Calculated properties

trigonal CsRbNa<sub>2</sub>O<sub>4</sub> [P-3m1] (temperature: 300) was studied in self-consistent phonons (a learned potential corrected by PBEsol, on DFT's structure as the potential relaxed it when warm), where its lowest static frequency in the superlattice at 300 K by SCPH in a potential corrected to PBEsol equals 28 cm⁻¹, its static frequency of the softest mode that doubles the cell at 300 K by SCPH in a potential corrected to PBEsol equals 28 cm⁻¹, its static frequency of the lowest optical mode at Γ at 300 K by SCPH in a potential corrected to PBEsol equals 44 cm⁻¹, its static frequency of the lowest optical mode at Γ, if it's polar, at 300 K by SCPH in a potential corrected to PBEsol equals 44 cm⁻¹, its anharmonicity σ at 300 K by SCPH as relaxed by a learned potential corrected to PBEsol equals 0.39 and its volume at 300 K by SCPH in a potential corrected to PBEsol equals 17.95 Å³ per atom.

Within r2SCAN, monoclinic Ba<sub>3</sub>Lu<sub>4</sub>P<sub>6</sub>O<sub>24</sub> [P2<sub>1</sub>] is found to have a density of 5.16 g/cm³, an energy above competing phases of 42 meV/atom and a cohesive energy of 6.21 eV/atom.

Within r2SCAN, tetragonal NbTi<sub>2</sub>H [I-4m2] is found to have a net moment of 0.0 μB/atom.

rhombohedral Ag<sub>3</sub>Na<sub>2</sub>RbAs<sub>2</sub> [R-3m] was studied in r2SCAN+rVV10, where its net moment equals 0.0 μB/atom.

hexagonal AuSrGe [P-6m2] was studied in r2SCAN, where its energy of formation equals -0.8 eV/atom.

cubic OsBa<sub>2</sub>H<sub>6</sub> [Fm-3m] was studied in r2SCAN+rVV10, where its net moment equals 0.0 μB/atom.

Within r2SCAN+rVV10, MgSiTe5 [I-4] is found to have a volume of 32 Å³/atom.

Within r2SCAN, monoclinic MgB<sub>8</sub>O<sub>6</sub> [C2/m] (temperature: 300) is found to have a lattice thermal conductivity in its best direction at 300 K by the Boltzmann equation in r2SCAN of 28.64 W/(m K), a lattice thermal conductivity in r2SCAN at 300 K in the worst direction of 9.82 W/(m K), a ratio of the lattice thermal conductivity in r2SCAN at 300 K in the best direction to that in the worst of 2.9, a mean lattice thermal conductivity with one isotope of each element at 300 K by the Boltzmann equation in r2SCAN of 20.74 W/(m K), a mean width of the phonons, as a share of their frequency, in r2SCAN at 300 K of 1.0 % and a share of the lattice thermal conductivity that is tunnelling between modes at 300 K by the Boltzmann equation in r2SCAN of 2 %.

Within an optimally tuned hybrid (PBE-based), CaSc2O4 [Fd-3m] is found to have a theoretical excess of the least direct gap over the band gap, by the optimally tuned hybrid of 0.23 eV, a tuned share of exact exchange at short range of 27.6 % and a spread of the Wannier function that it's tuned on of 1.13 Å².

cubic Au<sub>3</sub>Rb<sub>2</sub> [P4<sub>3</sub>32] was studied in r2SCAN, where its net moment equals 0.0 μB/atom.

Within r2SCAN, monoclinic Be<sub>2</sub>ZnF<sub>6</sub> [C2] is found to have a volume of 12 Å³/atom.

Within a learned potential, on a structure that the potential relaxed and DFT didn't, tetragonal Pd<sub>3</sub>ScH<sub>2</sub> [I4/mmm] is found to have a volume by a learned potential, on a structure that it relaxed and DFT didn't of 11.13 Å³ per atom, a formation energy by a learned potential, on a structure that it relaxed and DFT didn't of -0.591 eV per atom and an energy above rivals by a learned potential, on a structure that it relaxed and DFT didn't of 47 meV per atom.